Simulation summary

monoclinic HfO2 (P21/c), In on Hf's site next to a vacancy of O, on the O site with 3 Hf neighbours at a mean 2.08 Å, net spin 1 μB at charge +2 and 0 μB at charge +1 | DD-r2SCAN (remark: such values missed their lab check) | vertical emission energy for radiative capture of an electron by the defect in charge state +2: 4.43 eV
intermetallic Al3Zr (I4/mmm), N at an interstitial site (N_i), Al3Zr-type structure | r2SCAN + defect scattering theory (remark: not checked against measurements; another form has nearly the same energy) | Δρ0,avg/c in the dilute limit: 22.8 μΩ cm per at.% | specific residual resistivity along the a axis (dilute limit): 14.3 μΩ cm per at.% | residual resistivity increase per at.% of defects along [001], dilute limit: 39.8 μΩ cm per at.%
pair of neutral Mg and Al atoms in vacuum, lowest state found, impact parameter b = 0, vs. Ecm | scalar-relativistic PBE0 (remark: not checked against measurements) | r_min at 1 eV: 2.131 Å | r_min at 3 eV: 1.878 Å | r_min at 10 eV: 1.479 Å | r_min at 30 eV: 1.102 Å | r_min at 100 eV: 0.801 Å | r_min at 300 eV: 0.587 Å
aqueous cleavage of the Si-O bond of Si(OH)3-OB(OH)3⁻ (a cluster model of borosilicate glass) by F⁻, 3 additional explicit water molecules, 1 M etchant, associative mechanism | PBE0-D3(BJ)/SMD//B3LYP-D4 (remark: this method missed its lab check; the change with temperature is unreliable; continuum solvation is poor at so high a charge) | log10(k_Eyring/s⁻¹) per bond at 80 °C with 1 mol/L etchant: -1.3
bare ruthenium(0001), reaction [C5H6O2]H* + MoO2Cl2 → [C5H6O2]MoOCl2(OH)* at a full inhibitor layer of acetylacetone (enol) (bound by Hacac → C5H7O2* + ½ H2; 2.5 per nm²), lateral cell area: 1.57 nm² | r2SCAN+rVV10 | shorter reacting H–O bond distance at the saddle point: 1.02 Å | longer forming-or-breaking H-O distance at the TS: 1.58 Å | reacting Mo-O distance at the transition state: 3.24 Å
amorphous TiO2 with 4.1 OH per 100 Å² of surface, bis(ethylcyclopentadienyl)ruthenium adsorbed on a full inhibitor layer of 3-hexyne (bound by hexyne + H* → C6H11*; 2.7 per nm²), lateral cell area: 1.46 nm² | rev-vdW-DF2//r2SCAN+rVV10 (remark: not checked against measurements; one patch of a glass that a learned potential made) | non-dissociative adsorption energy (negative if bound): -0.59 eV
amorphous SiO2 with 4.1 OH per 100 Å² of surface, reaction OH* + pyrrole → NC4H4* + H2O, lateral cell area: 1.45 nm² | rev-vdW-DF2//r2SCAN+rVV10 (remark: r2SCAN+rVV10 missed its lab check on barriers; an approximate top, which may be no true saddle; one patch of a glass that a learned potential made; the adsorbed and transition states count from slightly different forms of the surface; the slab has a lower form) | Ea from the adsorbed state: 1.68 eV
Ir(CH2CHCH2)3* -> Ir(CH2CHCH2)2(CH2CCH2)* + H* on IrSi(011) with Si termination, in the b < a < c setting | r2SCAN+rVV10//rev-vdW-DF2 (remark: the same calculation in rev-vdW-DF2 missed its lab check) | forward barrier Ea,fwd, referenced to the adsorbed reactant: 1.31 eV | saddle-point energy with respect to the gaseous reactant: -1.31 eV